Simulation summary

HSE06 with spin–orbit coupling gives mobile holes (h⁺) in BaMoO$_4$ (P2$_1$/m) a max. power factor/τ (T = 300 K) of 19 ×10¹⁰ W/(m K² s), a max. power factor/τ (T = 600 K) of 32 ×10¹⁰ W/(m K² s) and a max. power factor/τ (T = 900 K) of 37 ×10¹⁰ W/(m K² s).

DFT (r2SCAN) predicts that orthorhombic Sr2Si (Pnma) (at 600 K) has a frequency at 50% cumulative lattice thermal conductivity of 40 cm-1 and a frequency at 90% cumulative lattice thermal conductivity of 121 cm-1.